Q: What does r²SCAN give for Sr6Ag2Ga [Fmmm]?
A: The imaginary dielectric function ε_2 (interband only) at 3 eV is 3.6 and the imaginary dielectric function ε_2 (interband only) at 5 eV is 3.2.

Task: estimate the r²SCAN result for tetragonal Fe₇SnN₂ [P4/mmm, No. 123].
Answer: imaginary dielectric function ε_2 (interband only) at 0.5 eV 58, imaginary dielectric function ε_2 (interband only) at 0.75 eV 50, imaginary dielectric function ε_2 (interband only) at 1 eV 45, imaginary dielectric function ε_2 (interband only) at 1.25 eV 39, imaginary dielectric function ε_2 (interband only) at 1.5 eV 28 and imaginary dielectric function ε_2 (interband only) at 2 eV 23

Q: What does r²SCAN give for tetragonal ordered V₂Ga₀.₅Al₀.₅ [P4/mmm, No. 123]?
A: The imaginary dielectric function ε_2 (interband only) at 0.5 eV is 15, the imaginary dielectric function ε_2 (interband only) at 0.75 eV is 27, the imaginary dielectric function ε_2 (interband only) at 1 eV is 30, the imaginary dielectric function ε_2 (interband only) at 1.25 eV is 28, the imaginary dielectric function ε_2 (interband only) at 1.5 eV is 28 and the imaginary dielectric function ε_2 (interband only) at 2 eV is 23.

Q: What does r²SCAN+rVV10 give for hexagonal Sn₂TaS₂ [P6₃/mmc, No. 194]?
A: The imaginary dielectric function ε_2 (interband only) at 3 eV is 12 and the imaginary dielectric function ε_2 (interband only) at 5 eV is 8.7.

Q: What does r²SCAN give for HfNb2Mo3 [P4/mmm]?
A: The imaginary dielectric function ε_2 (interband only) at 3 eV is 20 and the imaginary dielectric function ε_2 (interband only) at 5 eV is 17.

Task: estimate the r²SCAN result for orthorhombic NbNi₂Rh [Pmmn, No. 59].
Answer: imaginary dielectric function ε_2 (interband only) at 3 eV 31 and imaginary dielectric function ε_2 (interband only) at 5 eV 8.7

Task: estimate the r²SCAN result for ScCoCuIn [F-43m].
Answer: imaginary dielectric function ε_2 (interband only) at 0.5 eV 42, imaginary dielectric function ε_2 (interband only) at 0.75 eV 53, imaginary dielectric function ε_2 (interband only) at 1 eV 41, imaginary dielectric function ε_2 (interband only) at 1.25 eV 25, imaginary dielectric function ε_2 (interband only) at 1.5 eV 17 and imaginary dielectric function ε_2 (interband only) at 2 eV 13

Q: What does r²SCAN give for tetragonal Y₅Mg₄Al₄ [I4/m, No. 87]?
A: The imaginary dielectric function ε_2 (interband only) at 0.5 eV is 74, the imaginary dielectric function ε_2 (interband only) at 0.75 eV is 54, the imaginary dielectric function ε_2 (interband only) at 1 eV is 47, the imaginary dielectric function ε_2 (interband only) at 1.25 eV is 32, the imaginary dielectric function ε_2 (interband only) at 1.5 eV is 20 and the imaginary dielectric function ε_2 (interband only) at 2 eV is 15.

Q: What does r²SCAN give for Ti5Ga2As [Amm2]?
A: The imaginary dielectric function ε_2 (interband only) at 3 eV is 12 and the imaginary dielectric function ε_2 (interband only) at 5 eV is 9.0.

Task: estimate the r²SCAN result for cubic NiZnSn [F4̄3m, No. 216].
Answer: imaginary dielectric function ε_2 (interband only) at 3 eV 21 and imaginary dielectric function ε_2 (interband only) at 5 eV 6.3

Q: What does r²SCAN give for tetragonal Ag₂CuSnS₄ [I4̄, No. 82]?
A: The imaginary dielectric function ε_2 (interband only) at 3 eV is 2.6 and the imaginary dielectric function ε_2 (interband only) at 5 eV is 6.7.

Task: estimate the r²SCAN+rVV10 result for trigonal Ca₃Cu₂Zn₂Bi₄ [P3̄m1, No. 164].
Answer: imaginary dielectric function ε_2 (interband only) at 3 eV 21 and imaginary dielectric function ε_2 (interband only) at 5 eV 8.5